Computed values

r2SCAN+rVV10 predicts that 2D GeTe (monolayer, SnS prototype) (in a form that is relaxed from a start with the two planes slid opposite ways, and the metals close together between the chalcogens, on the polar form's lattice) (remark: not checked against measurements; the gap closes, so it's sensitive to the k-mesh) has a ΔE vs. the polar structure of 2.41 meV per 4-atom cell.
rev-vdW-DF2 predicts that Si₃H₈* → SiH₃SiH₂SiH₂* + H* on CoSi(100) (Co/Si-terminated) with 3.2 nm⁻² of preadsorbed N,N'-dimethylacetamidinate (1.56 nm² cell, Me-amd: N,N'-dimethylacetamidinate) (remark: this method missed its lab check on clean surfaces' barriers; the layer has a lower arrangement that the search missed) has an energy of the activated complex relative to the reactant in the gas phase of -0.36 eV.
r2SCAN+rVV10 predicts that a bilayer of GaSe-type In2SSe (S-In-In-Se from the bottom) sliding from AbbA BaaB to AbbA CbbC stacking (sites lettered from the bottom, anions in capitals) has an a (constrained to the monolayer lattice constant a_ML) of 3.930 angstrom.
binary-encounter-Bethe (BEB) theory on G0W0 levels//ωB97X-D3(BJ) gives gaseous ScCl2(NiPr2) (name: dichloro(diisopropylamido)scandium) (remark: not checked against measurements) a total electron-impact ionization cross section at 10 eV of 0.228 Å², a total electron-impact ionization cross section at 12 eV of 1.08 Å², a total electron-impact ionization cross section at 15 eV of 4.50 Å², a total electron-impact ionization cross section at 20 eV of 11.4 Å², a total electron-impact ionization cross section at 30 eV of 21.0 Å² and a total electron-impact ionization cross section at 50 eV of 28.7 Å².
HSE06 on r2SCAN geometries gives an O atom (bonded to 3 In and 1 Zn; 2.49 Å from the defect) at an O vacancy holding one H (charge -1; as H on metal; the missing O was bonded to 4 In; nearest metals In at 1.7 Å, In at 1.8 Å, In at 2.2 Å, In at 2.4 Å and Zn at 3.2 Å) in In-Ga-Zn oxide (amorphous, 5:1:3 metal atomic ratio) (remark: such values missed their lab check; a learned potential made the glass; it may ionize in a larger cell; metals trap two of the electrons, and in HSE06 such forms are almost never as stable as charge +1) a C_Q(¹⁷O) of 2.05 MHz.
hybrid DFT (HSE06) gives interstitial O in HfZrO₄ (hafnium zirconate) (Pc) (net spin 0 μB at charge +2 and 1 μB at charge +1, in a metastable form at charge +1) (remark: one charge is never the lowest (negative U)) a mass-weighted lattice relaxation ΔQ between the +2 and +1 charge states of 3.68 amu^½ Å and a largest atom displacement on changing charge state, +2/+1 of 0.42 angstrom.
r2SCAN+rVV10 gives cubic zinc-blende GaN with 4.17% of the cations substituted by Zn and 4.17% by Ge (stress-free, one quasi-random Ga44Zn2Ge2N48 cell) an effective CN of N of 4.0 and an average first-shell bond length of N of 1.942 angstrom.
r2SCAN+rVV10//rev-vdW-DF2 predicts that the reaction O2* → 2 O* on Rh(111) precovered with 9.9 O per nm² (1.01 nm² cell) (remark: not checked against measurements; the layer rearranges into a higher form than its reference, and a lower one may exist; the search may have missed a lower arrangement of the layer; the slab's lower magnetic state isn't used) has an energy change of the surface reaction, each species adsorbed on its own of -2.13 eV.
optB88-vdW//rev-vdW-DF2 gives the reaction vtms* → Si(CH3)2(CHCH2)* + CH3* on Al/Cu-terminated η2-CuAl(001) (axes b < c < a) (vtms: vinyltrimethylsilane, SiC5H12) (remark: the same calculation in rev-vdW-DF2 missed its lab check) a barrier height from the adsorbed reactant to the transition state of 1.62 eV and an energy of the activated complex relative to the reactant in the gas phase of -0.21 eV.
r2SCAN with a full core hole predicts that an O atom (neighbours Zn at 1.92 Å (which has 4 O), In at 2.06 Å (5 O), In at 2.14 Å (6 O)) in amorphous In-Ga-Zn oxide (In:Ga:Zn = 10:1:1) (defect-free, quenched sample 3, rearranged to a lower form, 1 eV broadening, energy scale calibrated to ZnO's measured peak) (remark: such values missed their lab check; a learned potential made the glass) has an O K-edge absorption onset at a cross section of 0.25 Mb of 531.68 eV, a centre of gravity of the oxygen K-edge X-ray absorption spectrum over 528–548 eV of 538.49 eV, an energy position of peak 1 of 4 in the O K-edge X-ray absorption near-edge structure of 533.6 eV, an O K-edge NEXAFS peak energy (2nd peak out of 4) of 536.5 eV, an O K-edge XANES peak position (peak 3 of 4) of 538.2 eV and an O K-edge NEXAFS peak position (4th of 4) of 545.3 eV.
DFT (r2SCAN) gives a Zn vacancy near the a-HfO₂/a-InGaZn₄O₇ heterojunction (2.2 Å into the amorphous InGaZn4O7 from interface 1) (remark: one site in one model; the glass itself may hold the carrier; the defect moves or rebonds away from this site; includes a wider rearrangement of the stack; a lower state of another sort isn't counted; the same calculation in HSE06 missed its lab check) a defect level (+1/-2) above E_V of a-InGaZn₄O₇ of 0.42 eV.
r2SCAN + one-dimensional multiphonon theory with HSE06 coupling predicts that a F substitutional on N paired with an As substitutional on N in GaN (gallium(III) nitride) (net spin 0 μB at charge +2 and 1 μB at charge +1, in a metastable form at charge +2) (remark: one charge is never the lowest (negative U); from an extrapolated curve; near or past the s-wave limit, so it only shows fast capture; such values missed their lab check badly, and real capture can be far faster) has a direct multiphonon electron capture cross-section at room temperature, charge state +2 of 1.2e-13 cm².
HSE06 on r2SCAN geometries predicts that a Zn atom (neighbours O at 1.83, 1.85 and 1.88 Å; nearest metal Zn at 2.79 Å; 2.27 Å from the defect) at an O vacancy (charge +2; the missing O was bonded to 2 In and 2 Zn; nearest metals Zn at 2.3 Å, Zn at 2.4 Å, In at 2.5 Å, In at 2.6 Å and Zn at 2.9 Å) in amorphous ternary oxide containing indium and zinc in a mole ratio of 1 to 3 (remark: such values missed their lab check; a learned potential made the glass) has an electric quadrupole interaction constant C_Q(⁶⁷Zn) of 63.8 MHz and an asymmetry parameter η of the electric field gradient tensor of 0.19.
DFT (PBEsol) predicts that the band of the antisymmetric C-H stretch of CH3 bonded to Si (6 modes per cell) at the reacting site before the step O-SiMe3* + Al2Me6 → O-Al2Me5* + SiMe4 (earlier: SiMe3(NMe2) binds at O-H and loses NMe2 as HNMe2) on α-cristobalite SiO2(101) with 4.9 single silanols per nm² (1.6 nm² cell) (remark: not checked against measurements) has an I_IR per cell (E ⊥ surface) of 7.7 km/mol.
r2SCAN+rVV10 on r2SCAN geometries gives an interstitial Sn atom in hydrogenated amorphous silicon containing 10 at.% hydrogen (charge 0, mean over cells) (remark: not checked against measurements; a learned potential made the glass; a saddle is unconfirmed; a lower path may be missing; the glass settles at the lowest site, which raises the barrier) a barrier for 10 Å migration out of its deepest site of 2.74 eV.
DFT (r2SCAN) gives a N substitutional on O paired with a Mg substitutional on Zr in baddeleyite (zirconium oxide) (charge +2, at a 3-fold site of O, C1 symmetry, atom: the defect's N, with 2 O, 1 Mg and 1 Zr as neighbours) a largest eigenvalue of the on-site force-constant matrix (all other atoms held fixed) of 42.6 eV/Å², a middle eigenvalue of the on-site force-constant matrix with all other atoms held fixed of 25.4 eV/Å² and an on-site force constant along the softest direction (all other atoms fixed) of 7.13 eV/Å².
DFT (r2SCAN) gives a missing Si atom paired with a P substitutional on Ge in zinc blende SiGe (an ordered alloy, charge +1, C3v symmetry) a mean bond length d_P–Si from the defect P to its 3 nearest Si atoms (64-atom host supercell, 1×1×1 k-mesh) of 2.307 angstrom and a net μ_spin of 0 Bohr magnetons.
rev-vdW-DF2 gives the step in which adsorbed CH₂CHCHCH₂ and adsorbed O react to give adsorbed CH₂CHCHCH and adsorbed OH on Ir(100) (remark: not checked against measurements) an energy change of the surface reaction, each species adsorbed on its own of -0.32 eV.
r2SCAN with a full core hole gives an O atom (neighbours Zn at 1.98 Å (which has 4 O), Zn at 2.04 Å (4 O), In at 2.18 Å (5 O), In at 2.26 Å (5 O); 2.41 Å from the defect) at an O vacancy (charge +2; the missing O was bonded to 2 In and 1 Zn; nearest metals Zn at 2.2 Å, In at 2.6 Å, In at 2.6 Å, Zn at 2.9 Å and In at 3.1 Å) in In-Ga-Zn oxide (amorphous, 3:1:2 metal atomic ratio) (remark: such values missed their lab check; a learned potential made the glass) an O K-edge NEXAFS onset shift referenced to the same atom without the defect of 0.20 eV and a shift of the intensity-weighted mean energy of the O K-edge absorption vs. the same atom with the defect absent of -0.17 eV.
hybrid DFT (HSE06) predicts that a missing Si atom paired with a S substitutional on C in 4H-carborundum (on the hexagonal site of Si and the quasi-cubic site of C, net spin 1 μB at charge +1 and 2 μB at charge 0) (remark: the spin is unsure; may be a broken-symmetry spin state) has a trap level E_t − E_v (1+/0) of 1.33 eV and a trap depth E_c − E_t (1+/0) of 1.81 eV.
ωB97M-V/SMD//B3LYP-D4 predicts that Cd–S bond cleavage in Cd(OH)(H₂O)₂-SH (a cluster model of CdS) by HF in aqueous solution (3 further explicit waters, etchant at 1 mol/L, an alternative to the lowest path found, direct path with no adduct) (remark: this method missed its lab check; the metal has fewer neighbors than in many solids, so may react far more easily than its film; the metal may hold too few waters; ωB97M-V's barriers on metals are below measured ones) has a free energy of activation ΔG_act (25 °C, max. rise from reactants or any prior minimum) of 67.3 kJ mol⁻¹.
LAK on r2SCAN geometries predicts that an O atom (bonded to 1 Ga and 2 Zn; 3.06 Å from the defect) at interstitial H (charge -1; as a hydroxyl; nearest metals Ga at 2.3 Å, Zn at 2.4 Å, In at 2.9 Å, Zn at 3.1 Å and In at 3.3 Å) in In-Ga-Zn oxide (amorphous, 2:1:2 metal atomic ratio) (remark: such values missed their lab check; a learned potential made the glass; the structure isn't a minimum in HSE06; metals trap two of the electrons, and in HSE06 such forms are almost never as stable as charge +1; includes a lasting rearrangement of the glass) has a C_Q(¹⁷O) of 3.70 MHz.
LAK on r2SCAN geometries gives an O atom (bonded to 1 Ga and 2 Zn; 2.83 Å from the defect) at interstitial H (charge -1; as a hydroxyl; nearest metals Zn at 2.4 Å, Ga at 2.5 Å, Zn at 2.6 Å, Ga at 2.6 Å and In at 3.1 Å) in In-Ga-Zn oxide (amorphous, 1:4:1 metal atomic ratio) (remark: such values missed their lab check; a learned potential made the glass; metals trap two of the electrons, and in HSE06 such forms are almost never as stable as charge +1; includes a lasting rearrangement of the glass; the sign means little, as η is near 1) a C_Q(¹⁷O) of -4.53 MHz.
HSE06 on r2SCAN geometries predicts that BAs (F-43m) with Si on 6.25% of the B sites (2.3×10²¹ cm⁻³) (periodic array of neutral dopants, at the undoped r2SCAN lattice, no spin-orbit coupling) (remark: not checked against measurements) has a free-electron-to-donor ratio n/N_D of 1 and a theoretical intrinsic band gap of the host material of 1.820 eV.
HSE06 on r2SCAN geometries predicts that an O atom (of a hydroxyl; neighbours Zn at 1.97 Å (which has 4 O), Zn at 2.13 Å (4 O), In at 2.30 Å (5 O); H at 1.006 Å; 1.01 Å from the defect) at interstitial H (charge -1; as a hydroxyl; nearest metals Zn at 2.3 Å, Zn at 2.3 Å, Zn at 2.5 Å, Zn at 2.5 Å and In at 2.6 Å) in amorphous ternary oxide containing indium and zinc in a mole ratio of 1 to 5 (remark: such values missed their lab check; a learned potential made the glass; it may ionize in a larger cell; metals trap two of the electrons, and in HSE06 such forms are almost never as stable as charge +1) has a C_Q(¹⁷O) of -3.46 MHz and an asymmetry parameter η of the electric field gradient tensor of 0.33.
rev-vdW-DF2//r2SCAN+rVV10 gives the removal of one surface atom as SiH4(g) on Si(111):H with one H on every top-layer Si atom, plus 3.5 adsorbed H per nm² (1.15 nm² cell) (remark: not checked against measurements; a rebuilt layer, which a real surface needn't reach; an upper bound) a minimum removal energy over the sites sampled, any ligands coming from the surface of 1.81 eV.
optB86b-vdW on r2SCAN geometries gives vacancy-mediated migration of K in TiN (titanium mononitride) (Fm-3m) (on Ti's site, paired with a vacancy of Ti, rich limits set by the pure elements or spontaneous vacancies, ignoring other compounds) (remark: the same calculation in r2SCAN missed its lab check; diffusion in real samples may be far faster) a Ti-rich activation energy for diffusion via equilibrium vacancies of 6.12 eV and a N-rich activation energy for diffusion via equilibrium vacancies of 3.60 eV.
collision-limit rate theory on PW6B95-D3(BJ)//ωB97X-D3(BJ) gives gas-phase protolytic ligand exchange between RhCl(PF₃)₂ and HN(CH₃)₂ forming Rh(N(CH₃)₂)(PF₃)₂ and HCl (remark: the same calculation in ωB97M-V missed its lab check on rates; no saddle was found, and the real rate may be far lower; the pair may be trapped as a complex) a base-10 logarithm of an upper limit to the limiting high-pressure rate constant k_∞ in cm³ molecule⁻¹ s⁻¹ at 100 °C of -20.3, a base-10 logarithm of an upper limit to the limiting high-pressure rate constant k_∞ in cm³ molecule⁻¹ s⁻¹ at 200 °C of -18.3, a base-10 logarithm of an upper limit to the limiting high-pressure rate constant k_∞ in cm³ molecule⁻¹ s⁻¹ at 300 °C of -16.9 and a base-10 logarithm of an upper limit to the limiting high-pressure rate constant k_∞ in cm³ molecule⁻¹ s⁻¹ at 400 °C of -16.0.
hybrid DFT (HSE06) predicts that an Y substitutional on Al paired with a C substitutional on O in sapphire (aluminium oxide) (charge +3, spin 1/2, about C1 symmetry, nucleus: Y with 9 O at 2.01 to 3.01 Å and 1 C at 2.31 Å, part of the defect, 2.31 Å from the atom with the most spin) (remark: the isotropic part lacks core polarization) has an isotropic part of the ⁸⁹Y hyperfine tensor of -13.3 MHz and an A_dip(⁸⁹Y) (A∥ = A_iso + 2A_dip) of -2.65 MHz.
PBEsol ΔSCF on HSE06 geometries gives a Zr atom (bonded to 1 H at 1.83 Å and 4 O at 1.97 to 2.18 Å; bonded to the added H; 1.1 Å into the amorphous SiO2 from the SiO2/ZrO2 interface nearest the channel's upper face) at interstitial H (charge -1; 2.7 Å into the amorphous SiO2 from the SiO2/ZrO2 interface nearest the channel's upper face) in a stack of ZrO2/SiO2 on Si(001) (remark: atoms' shifts narrowly missed their lab check; one small model of the interface; a final state kept from drawing electrons into an empty level; includes this model's interface dipole) a ΔE_B(Zr 3d) referenced to the average line position inside the a-ZrO₂ layer without the defect of -0.17 eV, an initial-state Zr 3d CLS vs. the mean line of the defect-free a-ZrO₂ interior of -0.47 eV and a ΔBE(Zr 3d), final-state component, w.r.t. avg. BE inside defect-free a-ZrO₂ of 0.30 eV.
hybrid DFT (HSE06) predicts that an As DB [one Al, one Ga, one In back-bonded] near the Al₂O₃/As-terminated In₀.₅Ga₀.₅As(001) interface (1.1 Å into the In0.5Ga0.5As from interface 1, the upper As-terminated (001) face of In0.5Ga0.5As against Al2O3, total charge 0, reaction: As-H + H′2 → As-H′ + HH′) (remark: one path at one site in one model; an end point may not be fully relaxed; not checked against measurements) has a total-energy change from initial to final state of 0.00 eV.
a mean-field microkinetic model on optB88-vdW//rev-vdW-DF2 (worse than guessing on published processes) gives Pt(111) surface under thermal ALD of Pt with PtF₆, CH₃CH₂I and H₂ supplied in turn (doses: 10 Pa for 2 s then 100 Pa for 10 s then 100 Pa for 10 s, with 5 s purges) (remark: this model missed its lab check; near this end, the outcome rests on a by-product's vapour pressure, which is very unsure) an upper temperature limit of the ALD window (scanned from 50 to 400 °C) of 150 °C.